First-principles data

Q: What does scalar-relativistic ωB97M-V give for the isolated neutral Be–Ag diatomic system (lowest electronic state found, classical scattering, repulsive part of the potential, vs. center-of-mass energy) (remark: not checked against measurements)?
A: The momentum-transfer cross section (at 100 eV) is 2.27 Å², the momentum-transfer cross section (at 300 eV) is 1.26 Å², the momentum-transfer cross section (at 1000 eV) is 0.555 Å² and the momentum-transfer cross section (at 3000 eV) is 0.233 Å².

Task: estimate the scalar-relativistic r2SCAN result for the isolated neutral Tc–Pt diatomic system (lowest electronic state found, classical scattering, repulsive part of the potential, vs. center-of-mass energy) (remark: not checked against measurements).
Answer: momentum-transfer cross section (at 100 eV) 4.94 Å², momentum-transfer cross section (at 300 eV) 3.35 Å², momentum-transfer cross section (at 1000 eV) 2.01 Å² and momentum-transfer cross section (at 3000 eV) 1.13 Å²